formula & space group & case & functional & remark & result \\
\hline
rhombohedral LaAlO3 & R-3c & Ca on La's site next to Mg on Al's site & PBE0 & the host may rearrange around Ca_La–Mg_Al(+2); the host may rearrange around Ca_La–Mg_Al(+1); a level of Ca_La–Mg_Al may be missing & ε(2+/+) − E$_{v}$ 0.54 eV \\
Cu2TiTe3 & C2/m & Ti vacancy & HSE06 hybrid DFT & - & ε(2−/3−) − E$_{v}$ 0.39 eV; E$_{c}$ − ε(2−/3−) 0.00 eV \\
monoclinic Sb$_{2}$Se$_{3}$ & C2/m & substitutional tin on the antimony site, 4i position, fractional coordinates 0.11, 0, 0.45 & DD-RSH-CAM & - & ε(+/−) − E$_{v}$ 0.14 eV; E$_{c}$ − ε(+/−) 0.59 eV \\
gamma-TeO$_{2}$ & P2$_{1}$2$_{1}$2$_{1}$ & interstitial copper atom & r²SCAN with HSE06 band edges & - & ε(3+/2+) − E$_{v}$ 0.37 eV \\
tetragonal Cu$_{4}$SiP$_{8}$ & I4$_{1}$/a & substitutional selenium on the phosphorus site, Wyckoff position 16f (0.09, 0.14, 0.37) & HSE06 hybrid DFT & - & ε(+/0) − E$_{v}$ 1.34 eV; E$_{c}$ − ε(+/0) 0.58 eV; ε(0/−) − E$_{v}$ 1.44 eV; E$_{c}$ − ε(0/−) 0.48 eV \\
monoclinic ZnWO$_{4}$ & P2/c & zinc self-interstitial & DD-RSH-CAM & further charges may be stable & ε(+/0) − E$_{v}$ 4.36 eV; E$_{c}$ − ε(+/0) 1.13 eV \\
monoclinic AgAlGe$_{2}$O$_{6}$ & C2/c & substitutional manganese on the aluminum site & r²SCAN with HSE06 band edges & further charges may be stable & ε(+/0) − E$_{v}$ 0.74 eV; E$_{c}$ − ε(+/0) 2.50 eV \\
norsethite BaMg(CO$_{3}$)$_{2}$ & R$\bar{3}$c & substitutional vanadium on the magnesium site & r²SCAN with HSE06 band edges & - & ε(3+/2+) − E$_{v}$ 0.24 eV; E$_{c}$ − ε(3+/2+) 6.04 eV; ε(2+/+) − E$_{v}$ 1.49 eV; E$_{c}$ − ε(2+/+) 4.79 eV; ε(+/0) − E$_{v}$ 3.33 eV; E$_{c}$ − ε(+/0) 2.95 eV \\
zinc-blende GeSi & - & substitutional silver on the germanium site & HSE06 hybrid DFT & - & ε(−/2−) − E$_{v}$ 0.94 eV; E$_{c}$ − ε(−/2−) 0.16 eV \\
a-La$_{40}$O$_{60}$ & - & interstitial cobalt atom, average over sites & HSE06 hybrid DFT & this method failed its lab check; a learned potential made the glass & ε(4+/3+) − E$_{v}$ 0.50 eV; E$_{c}$ − ε(4+/3+) 4.27 eV \\
monoclinic Cu$_{2}$HgIn$_{2}$S$_{5}$ & Cm & substitutional lithium on the mercury site & HSE06 hybrid DFT & - & ε(0/−) − E$_{v}$ 0.03 eV; E$_{c}$ − ε(0/−) 0.72 eV \\
příbramite (CuSbSe$_{2}$) & - & substitutional chromium on the copper site & DD-RSH-CAM & - & ε(+/0) − E$_{v}$ 0.87 eV \\